First-principles data

With DFT-PBEsol, we obtain for Sc2InN3 (P-3m1) (+0.5% uniaxial strain along [0001]) a volume of 11.7 A^3/atom.